According to PBEsol, hexagonal Fe3MoY2 (#194) has a mass density of 7.65 g/cm^3, an energy above the convex hull of competing phases of 51 meV per atom and a total DOS at the Fermi energy of 0.65 per eV per atom.
According to r2SCAN+U, monoclinic BaV3P2O8F2 (#5) has a mass density of 4.26 g/cm^3.
According to r2SCAN, monoclinic Sn5CoLi2 (#5) has a mass density of 5.85 g/cm^3, an atomization energy per atom of 3.05 eV/atom and a total DOS at the Fermi energy of 0.27 per eV per atom.
At the r2SCAN+rVV10 level, orthorhombic Sn2Cr2S5 (#63) shows a mass density of 4.72 g/cm^3, an energy above the convex hull of competing phases of 132 meV per atom, an atomization energy per atom of 4.00 eV/atom and a total DOS at the Fermi energy of 0.30 per eV per atom.